When orthorhombic Y2Ga3Sn3 (Pmmm) is calculated with DFT-r2SCAN, the orbital-resolved DOS at EF for Y 4d (eV⁻¹ per Y atom) is 0.44, the orbital-resolved DOS at EF for Ga 4s (eV⁻¹ per Ga atom) is 0.095, the orbital-resolved DOS at EF for Ga 4p (eV⁻¹ per Ga atom) is 0.28, the orbital-resolved DOS at EF for Sn 5s (eV⁻¹ per Sn atom) is 0.076 and the orbital-resolved DOS at EF for Sn 5p (eV⁻¹ per Sn atom) is 0.33.